compound	space group	system	method	energy of formation [eV/atom]	observed
Ag1 Na3 S2	R-3c, rhombohedral	-	r2SCAN meta-GGA	-1.0	-
Fe1 H2 Ni1 O4	P1, triclinic	-	r²SCAN+rVV10	-1.2	-
GdMnO4	P4/nmm	-	r²SCAN+U	-2.3	-
AlO(OH)	Cm	-	PBE0	-2.4	AlO(OH) (boehmite, Cmcm): formation enthalpy -987.4 kJ/mol (298 K)
Hf5 Zn3	P63/mcm, hexagonal	-	r2SCAN meta-GGA	-0.1	-
NbRe2Al	Fm-3m	no spin	r2SCAN meta-GGA	-0.2	-
Li2 Mn2 O12 S3	Fmm2, orthorhombic	-	r2SCAN meta-GGA	-1.8	-
Co2 S4 Zn1	C2/m, monoclinic	-	r2SCAN meta-GGA	-0.5	-
Ca1 Cu2 La2 O6	I4/mmm, tetragonal	-	r2SCAN meta-GGA	-2.6	-
F6 Mo1 Sc1	P4/mbm, tetragonal	-	GGA-PBE	-3.1	-
S4 W1	Cm, monoclinic	without spin polarization	r²SCAN+rVV10	-0.5	-
B3 Be1 Gd1 Ru1	Cmmm, orthorhombic	-	r2SCAN meta-GGA	-0.5	-